Simulation summary

When the gas-phase protonolysis TS for MoI4 + CH3OH → Mo(CH3O)I3 + HI (on the triplet surface) is calculated with ωB97X-D3(BJ), the magnitude of the imaginary wavenumber is 780 cm⁻¹, the Hirshfeld fragment charge (first reactant) is -0.02 e and the α minus β electron population on the first reactant's atoms is 1.95.